DFT results

compound, symmetry, system, functional, remark, result
AgNi, -, "thin film exposing the (110) face, t ≈ 8 Å, outermost Ag atoms replaced with Au", DFT-PBEsol, -, DOS within ~0.2 eV of EF 1.416 states/eV per atom; electron spin polarization in an energy window around EF -70.64 %; highest spin moment of any atom 0.464 μB
SiC, P63/mmc, -, LDA (VWN), -, DOS within ~0.2 eV of EF 0.118 states/eV per atom
S6SnTiV, Cm, "nanosheet, thickness 1 layer", PBE+D3(BJ), -, DOS within ~0.2 eV of EF 0.380 states/eV per atom; electron spin polarization in an energy window around EF 61.52 %; highest spin moment of any atom 0.756 μB
MnP-type CrP, Pnma, "(100) surface, 10.7 Å film", DFT-PBE, doubtful, DOS within ~0.2 eV of EF 0.844 states/eV per atom; electron spin polarization in an energy window around EF -10.25 %; highest spin moment of any atom 1.593 μB
indium (110) surface, I4/mmm, slab thickness = 9.7 Å, DFT (LDA), -, DOS within ~0.2 eV of EF 0.445 states/eV per atom
Ba4Sr, I4/m, "(100) surface, 10.8 Å film", DFT-PBEsol, -, DOS within ~0.2 eV of EF 1.353 states/eV per atom
AgAl3 (11-20) surface, P-6m2, slab thickness = 10.1 Å, DFT (r2SCAN), -, DOS within ~0.2 eV of EF 0.402 states/eV per atom
ordered PtGe0.5Si0.5 (100) surface, Pmn21, slab thickness = 3.6 Å, DFT-PBEsol, -, DOS within ~0.2 eV of EF 0.474 states/eV per atom
AgAlCo (100) surface, I4mm, slab thickness = 7.2 Å, RPBE, -, DOS within ~0.2 eV of EF 0.988 states/eV per atom
CN2Nb4, I-4m2, -, r2SCAN+SOC, -, DOS within ~0.2 eV of EF 0.439 states/eV per atom
face-centered cubic gold (001) surface, -, slab thickness = 12.4 Å, DFT-PBE, -, DOS within ~0.2 eV of EF 0.272 states/eV per atom
In2PSb, R-3m, "(11-20) surface, 3.9 Å film", RPBE+D3, doubtful, DOS within ~0.2 eV of EF 0.276 states/eV per atom